[PBE0-D3(BJ)/SMD//B3LYP-D4] F⁻ attack on a Si(OH)2F-OSiH3 cluster representing SiO2 with Si–O bond rupture in aqueous medium, explicit solvation by 6 further H2O, 1 mol dm⁻³ etchant, by an associative mechanism (remark: this method missed its lab check; the change with temperature is unreliable): log₁₀(k_TST/s⁻¹) per bond (80 °C, [etchant] = 1 M) = 3.3
[LC-ωPBE-D3(BJ)/SMD//B3LYP-D4] Ge(GeH3)2(OH)-GeH3 as a germanium cluster model, Ge-Ge bond oxidized by H2O2(aq) with NH3(aq), +3 explicit H2O, [preassociated etchant] = 1 M, stepwise oxidation (remark: this method missed its lab check; the change with temperature is unreliable; ωB97M-V's barriers for Ge and SiGe are far above those from measured etch rates): decadic logarithm of the Eyring–Polanyi rate per bond in s⁻¹ at 80 °C with the pre-formed etchant complex at 1 mol dm⁻³ = -7.8
[ωB97M-V/C-PCM//B3LYP-D4] the aqueous cleavage of the Ge-H bond of Ge(GeH3)3-H (a cluster model of germanium) by NH2O⁻, 3 further explicit waters, etchant at 1 mol/L, direct path with no adduct (remark: this method missed its lab check; the change with temperature is unreliable; ωB97M-V's barriers for Ge and SiGe are far above those from measured etch rates): log₁₀(k_TST/s⁻¹) per bond (80 °C, [etchant] = 1 M) = -6.8
[r²SCAN-D4/SMD//B3LYP-D4] aqueous cleavage of the Si-P bond of SiF3-PH2 (a cluster model of phosphorus-doped silicon) by F⁻, explicit solvation by 3 further H2O, 1 mol dm⁻³ etchant, by an associative mechanism (remark: this method missed its lab check; the change with temperature is unreliable): log₁₀(k_TST/s⁻¹) per bond (80 °C, [etchant] = 1 M) = 6.1
[DLPNO-CCSD(T)/CBS//B3LYP-D4 plus ωB97M-V/SMD solvation] H3PO4-induced splitting of the Si–N bond in a water-solvated silicon nitride cluster (Si(OH)3-NH2), no added explicit waters, c(etchant) = 1 mol dm⁻³, via an associative pathway (remark: this method missed its lab check; the change with temperature is unreliable; ωB97M-V's Si-N barriers are far below those from measured etch rates): log₁₀(k_TST/s⁻¹) per bond (80 °C, [etchant] = 1 M) = 9.8, log₁₀(k_TST/s⁻¹) per bond (160 °C, [etchant] = 1 M) = 10.6
[r²SCAN-D4/SMD//B3LYP-D4] acidic Hf–O hydrolysis (cluster: Hf(OH)F2-OHf(OH)3, model for: HfO2, etchant: aq. H3O⁺), with 3 extra water molecules treated explicitly, 1 mol L⁻¹ etchant, via hydrolysis (remark: this method missed its lab check; the change with temperature is unreliable; the metal has fewer neighbors than in many solids, so may react far more easily than its film; the metal may hold too few waters; ωB97M-V's barriers on metals are below measured ones; forms with a further bridge, which can be much lower, were left out): log₁₀(k_TST/s⁻¹) per bond (80 °C, [etchant] = 1 M) = 3.2, log₁₀(k_TST/s⁻¹) per bond (160 °C, [etchant] = 1 M) = 5.0
[ωB97M-V/SMD//B3LYP-D4] aqueous cleavage of the Si-H bond of Si(OSiH3)3-H (a cluster model of silicon's native oxide) by water (helped by ethylenediamine), explicit solvation by 3 further H2O, 1 mol dm⁻³ etchant, by an associative mechanism (remark: this method missed its lab check; the change with temperature is unreliable): log₁₀(k_TST/s⁻¹) per bond (80 °C, [etchant] = 1 M) = 2.0
[ωB97M-V/C-PCM//B3LYP-D4] Si-O hydrolysis in Si(OH)3-OSi(NH2)3 (SiON cluster model, aqueous, H3PO4-assisted), explicit solvation by 3 further H2O, 1 mol dm⁻³ etchant, by an associative mechanism (remark: this method missed its lab check; the change with temperature is unreliable): log₁₀(k_TST/s⁻¹) per bond (80 °C, [etchant] = 1 M) = -1.4, log₁₀(k_TST/s⁻¹) per bond (160 °C, [etchant] = 1 M) = 0.3
[ωB97M-V/C-PCM//B3LYP-D4] water-induced Si–Si bond scission in the Si(OH)3-SiF3 cluster model of silicon in aqueous solution, associative route in pure H₂O, 3 explicit waters in addition to the reactants (remark: this method missed its lab check; the change with temperature is unreliable): common logarithm of the transition-state theory (TST) rate per bond per second in pure water at 80 °C = 3.0, common logarithm of the transition-state theory (TST) rate per bond per second in pure water at 160 °C = 3.3
[PBE0-D3(BJ)/SMD//B3LYP-D4] aqueous cleavage of the Si-N bond of Si(OSi(OH)3)(OH)2-NHSiH3 (a cluster model of nitride with silica on it) by H2F3⁻, explicit solvation by 3 further H2O, 1 mol dm⁻³ etchant, by an associative mechanism (remark: this method missed its lab check; the change with temperature is unreliable; ωB97M-V's Si-N barriers are far below those from measured etch rates): log₁₀(k_TST/s⁻¹) per bond (80 °C, [etchant] = 1 M) = 5.5
[ωB97M-V/C-PCM//B3LYP-D4] Ge–Si bond cleavage in GeH2(SiH3)-SiH3 (a cluster model of SiGe) by OH⁻ in aqueous solution, extra explicit H2O: 4, etchant: 1 mol/L, pathway: direct, no adduct (remark: this method missed its lab check; the change with temperature is unreliable; ωB97M-V's barriers for Ge and SiGe are far above those from measured etch rates): log₁₀(k_TST/s⁻¹) per bond (80 °C, [etchant] = 1 M) = -6.4
[LC-ωPBE-D3(BJ)/SMD//B3LYP-D4] F⁻/NH4⁺ etching of the Si-H bond of the Si(GeH3)3-H cluster (model for SiGe) in water, extra explicit H2O: 3, etchant: 1 mol/L, preassociated, mechanism: associative (remark: this method missed its lab check; the change with temperature is unreliable): decadic logarithm of the Eyring–Polanyi rate per bond in s⁻¹ at 80 °C with the pre-formed etchant complex at 1 mol dm⁻³ = -4.7